DFT results

When dihafnium sulfide [P63/mmc, hexagonal] is calculated with r2SCAN, the lightness in the CIE L*a*b* color space is 76, the a* value is 1, the CIELAB b* is 3 and the CIELAB chroma C* is 3.
When Na2CdPO4F [Pnma, orthorhombic] is calculated with r2SCAN, the calculated band gap is 3.81 eV.
When MoTi3C4 [I4/mmm, tetragonal] is calculated with r2SCAN, the avg. Im ε_inter for λ from 800 to 2500 nm is 23.
When FeSb2O3Br2 [P-1, triclinic] is calculated with r2SCAN+U+rVV10, the Fe 3d electron count per atom (filled states) is 6.2, the occupied Fe 3d band centre relative to the VBM is -3.38 eV, the Sb 5s electron count per atom (filled states) is 1.6, the occupied Sb 5s band centre relative to the VBM is -7.06 eV, the Sb 5p electron count per atom (filled states) is 1.6 and the occupied Sb 5p band centre relative to the VBM is -4.15 eV.
We ran r2SCAN+SOC on AuK3Cs2P2 [P63/mmc, hexagonal] and found that its valence-band spin-splitting energy is 0.00 meV, its spin-splitting parameter α of the valence band is 0.00 eV Å, its conduction-band spin splitting Δ_c is 0.00 meV and its conduction-band spin-splitting constant α is 0.00 eV Å.
When LaCr2Al20 [Fd-3m] is calculated with r2SCAN, the ΔE_f is -0.15 eV per atom.
When HfY3P4 [Cmmm, orthorhombic] is calculated with r2SCAN, the nearest-neighbour Hf–P distance is 2.69 Å and the nearest-neighbour Y–P distance is 2.77 Å.
When Ga8AgY2 [P4/mmm, tetragonal] is calculated with r2SCAN, the width of the hyperbolic frequency range is 0.00 eV and the avg. Im ε_inter for λ from 800 to 2500 nm is 53.
When PdPt2Si [Cmcm, orthorhombic] is calculated with r2SCAN, the width of the hyperbolic frequency range is 0.00 eV and the avg. Im ε_inter for λ from 800 to 2500 nm is 31.
When Nd3WO9B [P63, hexagonal] is calculated with r2SCAN, the mean net atomic charge of Nd from Bader analysis is 2.29 e, the mean net atomic charge of W from Bader analysis is 3.10 e, the mean net atomic charge of B from Bader analysis is 2.39 e and the mean net atomic charge of O from Bader analysis is -1.37 e.
We ran r2SCAN+U on nickel stannate [R3c, rhombohedral] and found that its zz component of the Ni electric-field-gradient tensor in its principal axis system is 0.109 ×10²¹ V/m², its asymmetry parameter η of the Ni EFG tensor is 0.00, its unsigned quadrupole coupling constant (QCC) of Ni is 0.426 MHz, its frequency of the uppermost Ni NQR line is 0.213 MHz, its zz component of the Sn electric-field-gradient tensor in its principal axis system is 2.98 ×10²¹ V/m² and its asymmetry parameter η of the Sn EFG tensor is 0.00.
When RhFeCa3O6 [R-3c, rhombohedral] is calculated with r2SCAN+U, the average on-site plus induced spin moment μ_s per Fe is 5 Bohr magnetons.
We ran HSE06 on C14H14N2O2S [P-1, triclinic] and found that its calculated direct gap E_g^dir is 3.46 eV and its calculated SOC-corrected band gap is 3.45 eV.
When CaMg(AsO4)F [C2/c] is calculated with r2SCAN, the pressure derivative of the band gap is 52.9 meV/GPa, the calculated dE_g/d ln V is -4.82 eV, the calculated dE_g^dir/d ln V is -4.82 eV and the bulk modulus under hydrostatic loading is 91.2 GPa.
When CaMoO3 [C2/c] is calculated with r2SCAN+U, the largest sphere-integrated spin magnetisation is 1.56 Bohr magnetons and the stabilization energy of the best altermagnetic state over the best competing magnetic state is -24 meV per magnetic atom.
When Zr8C4ON3 [R-3m, rhombohedral] is calculated with r2SCAN, the reflectance at 450 nm is 19 %, the reflectance at 550 nm is 35 %, the reflectance at 633 nm is 65 % and the reflectance at 650 nm is 67 %.
We ran r2SCAN+U on TiGaMgO4 [P4122, tetragonal] and found that its O 2p electron count per atom (filled states) is 5.1 and its occupied O 2p band centre relative to the VBM is -4.97 eV.
When TlTi5Se8 [C2/m] is calculated with r2SCAN, the ρ × λ (worst axis) is 230 ×10⁻¹⁶ Ω m² and the degree of spin polarization of the current is -24 %.
We ran r2SCAN on γ-Zn11Ir2 and found that its electronic DOS at the Fermi energy is 0.29 per eV per atom.
We ran r2SCAN on AgAu3In [P21/m] and found that its avg. Im ε_inter for λ from 800 to 2500 nm is 48.
When ScZr2Rh [P4mm] is calculated with r2SCAN, the modulus of rigidity is 42.7 GPa, the elastic modulus (E) is 113 GPa, the Poisson ratio is 0.32, the density is 6.73 g/cc, the bulk modulus under hydrostatic loading is 103 GPa and the elastic anisotropy (universal index) is 0.23.
We ran r2SCAN on YCs3F6 [P21/c, monoclinic] and found that its mean net atomic charge of Cs from Bader analysis is 0.92 e, its mean net atomic charge of Y from Bader analysis is 2.36 e and its mean net atomic charge of F from Bader analysis is -0.85 e.
We ran r2SCAN+U on Ag2VO8P2 [P21/c, monoclinic] and found that its mean net atomic charge of Ag from Bader analysis is 0.76 e, its mean net atomic charge of V from Bader analysis is 2.22 e, its mean net atomic charge of P from Bader analysis is 3.87 e and its mean net atomic charge of O from Bader analysis is -1.44 e.
When C10H10N12O2Zn [P21/c] is calculated with r2SCAN+rVV10, the ΔE_f is -0.08 eV per atom.
When Ni2SnTe [P-6m2] is calculated with r2SCAN, the Te 5s electron count per atom (filled states) is 1.8, the mean energy of the filled tellurium 5s states measured from the Fermi level is -12.54 eV, the Te 5p electron count per atom (filled states) is 4.3 and the mean energy of the filled tellurium 5p states measured from the Fermi level is -4.58 eV.
We ran r2SCAN+rVV10 on UHg2F6 [P-31m, trigonal] and found that its nearest-neighbour U–F distance is 2.08 Å and its nearest-neighbour Hg–Hg distance is 2.85 Å.
When VTl2Te3O12 [R-3m, rhombohedral] is calculated with r2SCAN, the abs(m_spin) on V (SOC) is 0.72 Bohr magnetons.
We ran r2SCAN on AlIn3Pd4 [R3, rhombohedral] and found that its Al 3p electron count per atom (filled states) is 2.0 and its mean energy of the filled aluminum 3p states measured from the Fermi level is -3.54 eV.
We ran r2SCAN on SnTiHf [P-62m, hexagonal] and found that its hafnium 5d density of states at the Fermi energy per eV per hafnium atom is 0.54, its titanium 3d density of states at the Fermi energy per eV per titanium atom is 0.88, its tin 5s density of states at the Fermi energy per eV per tin atom is 0.007 and its tin 5p density of states at the Fermi energy per eV per tin atom is 0.066.
When Sn3ZnV12 [Pmmm, orthorhombic] is calculated with r2SCAN, the C44 is 60.0 GPa, the C55 is 59.8 GPa and the C66 is 60.3 GPa.
When RbTi3NbO9 [Pmn21] is calculated with r2SCAN, the non-SOC r2SCAN band gap is 3.00 eV.
When InNi7Ca2P3 [I-4m2, tetragonal] is calculated with r2SCAN, the ΔE_f is -0.66 eV per atom.